With SCAN+rVV10, we obtain for a neutral Al antisite on the As site (site 2 of 2) in tetragonal ordered AlP₀.₂₅As₀.₇₅ (I4̄2m, no. 121) (supercell size: 64 atoms) a net μ_spin per cell of 2 Bohr magnetons and a largest single-site spin moment (m_max) of 0.164 Bohr magnetons.

With GGA-PBEsol, we obtain for Hf-site Ta in a sheet of HfSHBr (1/9 substitution) a net μ_spin per cell of 1 Bohr magnetons and a largest single-site spin moment (m_max) of 0.470 Bohr magnetons.

With LDA+U, we obtain for Hf substituting for Mg in geikielite (MgTiO3) (R-3) (1 in 8) a net μ_spin per cell of 2 Bohr magnetons and a largest single-site spin moment (m_max) of 0.304 Bohr magnetons.

Calculations on a neutral Sn vacancy in orthorhombic Sn₂Ge₃SiN₈ (Imm2, no. 44) (supercell size: 28 atoms) with rVV10 (remark: doubtful: the run may have ended in a false, metastable or unconverged electronic or spin state) yield a net μ_spin per cell of 0.002 Bohr magnetons and a largest single-site spin moment (m_max) of 0.001 Bohr magnetons.

With BLYP, we obtain for Lu-site Cr in M-type TaLuO₄ (C2/c, no. 15) (1/4 substitution) a net μ_spin per cell of 3 Bohr magnetons and a largest single-site spin moment (m_max) of 2.808 Bohr magnetons.

With vdW-DF-cx, we obtain for a neutral Al vacancy (site 1 of 2) in ScInAlN3 (P3m1) (36-atom cell) (remark: doubtful) a net μ_spin per cell of 0.046 Bohr magnetons and a largest single-site spin moment (m_max) of 0.255 Bohr magnetons.

With GGA-PBEsol, we obtain for Co-site Fe in α-CoC₄N₆ (1/4 substitution) a net μ_spin per cell of 3 Bohr magnetons and a largest single-site spin moment (m_max) of 0.821 Bohr magnetons.

Calculations on Hf substituting for Mg in antifluorite Mg2Ge (Fm-3m) (1 in 16) with GGA-PBEsol (remark: doubtful: the moment doesn't fit the electron count, so bands are partly filled on this k-mesh) yield a net μ_spin per cell of 1.167 Bohr magnetons and a largest single-site spin moment (m_max) of 0.192 Bohr magnetons.

With GGA-PBEsol, we obtain for a neutral Cs interstitial in tetragonal SnCs₂Cl₄Br₂ (I4/mmm, no. 139) (supercell size: 36 atoms) (remark: doubtful) a net μ_spin per cell of 0.406 Bohr magnetons and a largest single-site spin moment (m_max) of 0.043 Bohr magnetons.

Calculations on a neutral K vacancy in rhombohedral KTe₃O₆F (R3̄, no. 148) (supercell size: 44 atoms) with BEEF-vdW (remark: doubtful: the moment doesn't fit the electron count, so bands are partly filled on this k-mesh) yield a net μ_spin per cell of 0.530 Bohr magnetons and a largest single-site spin moment (m_max) of 0.015 Bohr magnetons.

Calculations on a neutral Cu antisite on the Ge site in triclinic CuGeF₆ (P1̄, no. 2) (supercell size: 32 atoms) with GGA-PBEsol (remark: doubtful) yield a net μ_spin per cell of 3 Bohr magnetons and a largest single-site spin moment (m_max) of 0.843 Bohr magnetons.

Calculations on In-site Rh (site 2 of 2) in ε-InSe (P6̄m2, no. 187) (1/16 substitution) with r2SCAN+D3(BJ) (remark: doubtful) yield a net μ_spin per cell of 0.222 Bohr magnetons and a largest single-site spin moment (m_max) of 0.142 Bohr magnetons.

Calculations on a neutral Co antisite on the Mg site in cubic GaCo₆MgC₂ (Fm3̄m, no. 225) (supercell size: 40 atoms) with HSE (remark: doubtful) yield a net μ_spin per cell of 34.08 Bohr magnetons.

With r²SCAN, we obtain for O-site P in delafossite InCuO₂ (R3̄m, no. 166) (1/14 substitution) a net μ_spin per cell of 1 Bohr magnetons and a largest single-site spin moment (m_max) of 0.117 Bohr magnetons.

With GGA-PBEsol, we obtain for a neutral O interstitial in TlCuBiCl6 (C2) (27-atom cell) a net μ_spin per cell of 3 Bohr magnetons and a largest single-site spin moment (m_max) of 0.495 Bohr magnetons.

Calculations on O-site N (site 3 of 3) in monoclinic Sn₅O₆ (P2₁/c, no. 14) (N doping level: 4.17%) with rVV10 yield a net μ_spin per cell of 0.991 Bohr magnetons and a largest single-site spin moment (m_max) of 0.260 Bohr magnetons.